First-principles data

PET-OMat-S (machine-learned potential) run on CaCo2O6 (space group P-31m), uniaxial strain ∥ [11-20]: +2.25% finished: mean atomic volume = 11.6 A^3/atom
PET-OMat-S (machine-learned potential) run on K6S2Se (space group I4/mmm) finished: lowest zone-center optical phonon frequency (negative if imaginary) = 51.91 cm-1, directionally averaged lattice thermal conductivity κL at 300 K = 1.847 W/(m K), κph(300 K) perpendicular to the c axis = 2.084 W/(m K), c-axis phonon thermal conductivity κph at T = 300 K = 1.373 W/(m K), direction-averaged lattice contribution to the thermal conductivity at 300 K with every element isotopically pure = 1.856 W/(m K)
r2SCAN run on MoTaV2Ge2 (space group P4mm) finished: c-axis resistivity–mean free path product = 14.85 10⁻¹⁶ Ω m²
DD-PBE0 run on Y2O2Te (space group P-3m1) finished: theoretical minimum direct energy gap = 1.724 eV
PBEsol run on delafossite CuAlO2 (space group R-3m), +2% uniaxial strain along [0001] finished: strain-induced change in total energy = 6.242 meV/atom, uniaxial tensile stress (negative in compression) = 10.23 GPa
r2SCAN run on MgSnBr6 (space group R-3) finished: ρ_calc = 4.473 g/cc, mean nearest-neighbor separation = 2.649 Å, lattice constant a = 6.650 Å, c lattice constant = 18.10 Å, average nearest-neighbor distance at the 2-coordinate Br site = 2.671 Å
PBEsol run on ordered Sr0.5Ca0.5O (space group I41/amd) finished: low-frequency dielectric constant = 23.2
PBEsol run on TaRuP (space group F-43m) finished: low-frequency dielectric constant = 29.6